compound & space group & theory & c$_{44}$ [GPa] & polycrystalline Poisson's ratio ν (Hill average) & longitudinal acoustic velocity (polycrystalline average) [km s⁻¹] & transverse elastic wave velocity in the polycrystal [km s⁻¹] & Debye temperature derived from elastic moduli [K] \\
\hline
tetragonal PbZrY & P4/nmm & SevenNet-0 (machine-learned potential) & 19.53 & 0.421 & 3.327 & 1.227 & 137.7 \\